Calculated properties

Task: estimate the DFT-LDA result for CuNi₂Mn [Cmmm] (-0.5% uniaxial strain along [100]).
Answer: magnetization M 0.00 μB per atom

Task: estimate the r²SCAN result for AlFeBO₄ [Pnma].
Answer: magnetization M 0.00 μB per atom

Task: estimate the GGA-PBE result for Re₂V₃C [P4₁32].
Answer: magnetization M 0.00 μB per atom

Task: estimate the GGA-PBEsol result for OsMgCa₂O₆ [Fm3̄m] (on the lattice of Sr2MgOsO6).
Answer: magnetization M 0.17 μB per atom

Experimentally, unstrained FeCo (CsCl type (B2), Pm-3m) has a saturation moment per atom of 2.35 μB (atomically ordered).
Q: What does r²SCAN give for FeCo [P6̄m2] (+6.75% shear strain between [0001] and [11-20]) (remark: not the ground state)?
A: The magnetization M is 2.29 μB per atom.

Task: estimate the GGA-PBE result for VTa₃S₁₀ [P4mm].
Answer: magnetization M 0.07 μB per atom

Task: estimate the GGA-PBE result for cubic FeCaO₃.
Answer: magnetization M 0.69 μB per atom

Task: estimate the r²SCAN result for FeAu₂ScO₄ [C2/m] (+1% biaxial strain in the (001) plane, other dimensions held).
Answer: magnetization M 0.00 μB per atom